DFT results

Q: What does HSE06 give for a C atom occupying an O lattice site adjacent to a Nb atom occupying a Hf lattice site (CO–NbHf) in monoclinic HfO2 (space group P21/c) (charge 0, spin 1/2, on the O site with 4 Hf at a mean 2.20 Å, about C1 symmetry, nucleus: Hf with 6 O at 2.03 to 2.25 Å and 1 C at 2.37 Å, 2.37 Å from the atom with the most spin) (remark: hardly checked against measurements for such a metal; this charge is never the stable one; the isotropic part lacks core polarization)?
A: The principal ¹⁷⁷Hf hyperfine value (smallest in size) is 60.9 MHz, the principal ¹⁷⁷Hf hyperfine value (middle in size) is 62.5 MHz and the principal ¹⁷⁷Hf hyperfine value (largest in size) is 97.5 MHz.